First-principles data

formula  case  method  remark  result
Sc-substituted polar orthorhombic Hf0.5Zr0.5O2 with Sc on 6.25% of cation sites and 1.56% of the O sites vacant to compensate it  film orientation (111), biaxial strain -3%, one Hf15Zr15Sc2O63 SQS, switching path: uniform, polar ↔ spacer layer swap  DFT (r2SCAN)  not checked against measurements  switching barrier 39.5 meV per formula unit; energy of the reversed state relative to the start, with the dopants left in place 20.3 meV per formula unit; spontaneous polarization (half the charge switched along c) 54.0 μC/cm²
Ca/Si co-substituted wurtzite AlN with cation-site fractions of 8.33% Ca and 8.33% Si  (0001) film, +1% biaxial strain, Al40Ca4Si4N48 SQS cell, homogeneous polarization switching via the h-BN-like structure  DFT (r2SCAN)  not checked against measurements  switching barrier 398.2 meV per formula unit; energy of the reversed state relative to the start, with the dopants left in place 2.3 meV per formula unit; spontaneous polarization (half the charge switched along c) 128.0 μC/cm²
polar orthorhombic (Pca21) ZrO2 with La on 12.5% of the cation sites and F on 6.25% of the anion sites  stress-free, one quasi-random Zr28La4O60F4 cell, uniform polarization reversal through the tetragonal structure  DFT (LDA)  not checked against measurements  switching barrier 40.6 meV per formula unit; energy of the reversed state relative to the start, with the dopants left in place 35.9 meV per formula unit; spontaneous polarization (half the charge switched along c) 43.3 μC/cm²
Pca2_1 ZrO2:(Y,Ti) with 6.25% Y and 3.12% Ti on the cation sublattice and 1.56% charge-compensating V_O on the O sublattice  no applied stress, one quasirandom Zr29Y2TiO63 supercell, lowest-energy route found for polarity inversion of 32 f.u., path unconstrained  HSE06 on r2SCAN+rVV10 geometries  not checked against measurements  switching barrier 14.6 meV per formula unit